Computed values

titanium oxide (Ti3O) (P312, No. 149) by DFT-r2SCAN => net magnetization 0.00 μ_B/atom